First-principles data

1. isolated Hf adatom at a close-packed step edge of Nb(110): RPBE (remark: the same calculation in r2SCAN+rVV10 missed its lab check on barriers; the slab's magnetism may be an artefact) upper-terrace surface diffusion activation energy, hop mechanism 0.209 eV, activation energy for adatom hopping along the foot of the step 0.327 eV, activation energy for hopping down over the step edge, starting at the upper edge 1.346 eV, saddle-point energy for hopping down the step relative to the terrace-diffusion saddle point 1.090 eV, activation energy for step descent via the exchange mechanism, starting at the upper edge 0.510 eV, step-edge (Ehrlich–Schwoebel) barrier for interlayer exchange, descent saddle minus terrace saddle 0.253 eV
2. one adsorbed Mg atom at a B-type step (triangular, {111}-like step face) on Mg(0001): RPBE (remark: the same calculation in r2SCAN+rVV10 missed its lab check on barriers) upper-terrace surface diffusion activation energy, hop mechanism 0.013 eV, activation energy for adatom hopping along the foot of the step 0.147 eV, activation energy for hopping down over the step edge, starting at the upper edge 0.059 eV, saddle-point energy for hopping down the step relative to the terrace-diffusion saddle point 0.046 eV, activation energy for step descent via the exchange mechanism, starting at the upper edge 0.009 eV, step-edge (Ehrlich–Schwoebel) barrier for interlayer exchange, descent saddle minus terrace saddle -0.004 eV
3. isolated Mg adatom at the A step of stepped Ru(0001) (square microfacet): r²SCAN+rVV10 (remark: this method missed its lab check on barriers; the program warned about an electronic state; the slab's magnetism may be an artefact) upper-terrace surface diffusion activation energy, hop mechanism 0.066 eV, activation energy for hopping down over the step edge, starting at the upper edge 0.288 eV
4. isolated Bi adatom at the A step of stepped Al(111) (square microfacet): DFT-PBEsol (remark: the same calculation in r2SCAN+rVV10 missed its lab check on barriers) upper-terrace surface diffusion activation energy, hop mechanism 0.160 eV, activation energy for adatom hopping along the foot of the step 0.320 eV, activation energy for hopping down over the step edge, starting at the upper edge 0.454 eV, saddle-point energy for hopping down the step relative to the terrace-diffusion saddle point 0.279 eV, activation energy for step descent via the exchange mechanism, starting at the upper edge 0.369 eV, step-edge (Ehrlich–Schwoebel) barrier for interlayer exchange, descent saddle minus terrace saddle 0.193 eV
5. isolated Sn adatom at a close-packed step edge of Ir(100): RPBE (remark: the same calculation in r2SCAN+rVV10 missed its lab check on barriers) upper-terrace surface diffusion activation energy, hop mechanism 0.638 eV, activation energy for adatom hopping along the foot of the step 0.483 eV, activation energy for hopping down over the step edge, starting at the upper edge 0.899 eV, saddle-point energy for hopping down the step relative to the terrace-diffusion saddle point 0.279 eV
6. isolated Mg adatom at the A step of stepped Co(0001) (square microfacet): RPBE (remark: the same calculation in r2SCAN+rVV10 missed its lab check on barriers) upper-terrace surface diffusion activation energy, hop mechanism 0.020 eV, activation energy for hopping down over the step edge, starting at the upper edge 0.504 eV, saddle-point energy for hopping down the step relative to the terrace-diffusion saddle point 0.483 eV, activation energy for step descent via the exchange mechanism, starting at the upper edge 0.822 eV, step-edge (Ehrlich–Schwoebel) barrier for interlayer exchange, descent saddle minus terrace saddle 0.802 eV
7. isolated Fe adatom at the A step of stepped Cu(111) (square microfacet): RPBE (remark: the same calculation in r2SCAN+rVV10 missed its lab check on barriers) upper-terrace surface diffusion activation energy, hop mechanism 0.059 eV, activation energy for adatom hopping along the foot of the step 0.272 eV, activation energy for hopping down over the step edge, starting at the upper edge 0.611 eV, saddle-point energy for hopping down the step relative to the terrace-diffusion saddle point 0.554 eV, activation energy for step descent via the exchange mechanism, starting at the upper edge 0.284 eV, step-edge (Ehrlich–Schwoebel) barrier for interlayer exchange, descent saddle minus terrace saddle 0.227 eV
8. isolated Pt adatom at the A step of stepped Hf(0001) (square microfacet): RPBE (remark: the same calculation in r2SCAN+rVV10 missed its lab check on barriers; the slab's magnetism may be an artefact) upper-terrace surface diffusion activation energy, hop mechanism 0.415 eV, activation energy for hopping down over the step edge, starting at the upper edge 1.137 eV, saddle-point energy for hopping down the step relative to the terrace-diffusion saddle point 0.827 eV, activation energy for step descent via the exchange mechanism, starting at the upper edge 1.010 eV, step-edge (Ehrlich–Schwoebel) barrier for interlayer exchange, descent saddle minus terrace saddle 0.700 eV
9. a single Al adatom at a B step (with a triangular microfacet) of Au(111): r²SCAN+rVV10 (remark: this method missed its lab check on barriers; the adatom is metastable, as it's lower once it enters or rearranges the surface) upper-terrace surface diffusion activation energy, hop mechanism 0.099 eV, activation energy for hopping down over the step edge, starting at the upper edge 0.266 eV, saddle-point energy for hopping down the step relative to the terrace-diffusion saddle point 0.110 eV, activation energy for step descent via the exchange mechanism, starting at the upper edge 0.018 eV, step-edge (Ehrlich–Schwoebel) barrier for interlayer exchange, descent saddle minus terrace saddle -0.139 eV
10. isolated Au adatom at the A step of stepped Ti(0001) (square microfacet): DFT-PBEsol (remark: the same calculation in r2SCAN+rVV10 missed its lab check on barriers) upper-terrace surface diffusion activation energy, hop mechanism 0.140 eV, activation energy for adatom hopping along the foot of the step 0.287 eV, activation energy for hopping down over the step edge, starting at the upper edge 0.641 eV, saddle-point energy for hopping down the step relative to the terrace-diffusion saddle point 0.688 eV, activation energy for step descent via the exchange mechanism, starting at the upper edge 0.275 eV, step-edge (Ehrlich–Schwoebel) barrier for interlayer exchange, descent saddle minus terrace saddle 0.321 eV
11. isolated Nb adatom at a close-packed step edge of Ag(100): r²SCAN+rVV10 (remark: this method missed its lab check on barriers; the adatom is metastable, as it's lower once it enters or rearranges the surface) upper-terrace surface diffusion activation energy, hop mechanism 0.601 eV, activation energy for adatom hopping along the foot of the step 0.341 eV, activation energy for hopping down over the step edge, starting at the upper edge 1.017 eV, saddle-point energy for hopping down the step relative to the terrace-diffusion saddle point 0.465 eV, activation energy for step descent via the exchange mechanism, starting at the upper edge 0.355 eV, step-edge (Ehrlich–Schwoebel) barrier for interlayer exchange, descent saddle minus terrace saddle -0.196 eV
12. adsorbed Zr monomer at a type-B step (triangular microfacet) on Pt(111): DFT-PBEsol (remark: the same calculation in r2SCAN+rVV10 missed its lab check on barriers; the adatom is metastable, as it's lower once it enters or rearranges the surface) upper-terrace surface diffusion activation energy, hop mechanism 0.193 eV, activation energy for adatom hopping along the foot of the step 0.590 eV, activation energy for hopping down over the step edge, starting at the upper edge 0.581 eV, saddle-point energy for hopping down the step relative to the terrace-diffusion saddle point 0.821 eV, activation energy for step descent via the exchange mechanism, starting at the upper edge 0.062 eV, step-edge (Ehrlich–Schwoebel) barrier for interlayer exchange, descent saddle minus terrace saddle 0.303 eV
13. isolated Ta adatom at the A step of stepped Rh(111) (square microfacet): RPBE (remark: the same calculation in r2SCAN+rVV10 missed its lab check on barriers; the adatom is metastable, as it's lower once it enters or rearranges the surface) upper-terrace surface diffusion activation energy, hop mechanism 0.383 eV, activation energy for adatom hopping along the foot of the step 0.671 eV, activation energy for hopping down over the step edge, starting at the upper edge 1.209 eV, saddle-point energy for hopping down the step relative to the terrace-diffusion saddle point 1.024 eV, activation energy for step descent via the exchange mechanism, starting at the upper edge 0.233 eV, step-edge (Ehrlich–Schwoebel) barrier for interlayer exchange, descent saddle minus terrace saddle 0.048 eV
14. isolated Cr adatom at a close-packed step edge of Ni(100): RPBE (remark: the same calculation in r2SCAN+rVV10 missed its lab check on barriers) upper-terrace surface diffusion activation energy, hop mechanism 0.432 eV, activation energy for adatom hopping along the foot of the step 0.264 eV, activation energy for hopping down over the step edge, starting at the upper edge 0.715 eV, saddle-point energy for hopping down the step relative to the terrace-diffusion saddle point 0.328 eV, activation energy for step descent via the exchange mechanism, starting at the upper edge 0.723 eV, step-edge (Ehrlich–Schwoebel) barrier for interlayer exchange, descent saddle minus terrace saddle 0.336 eV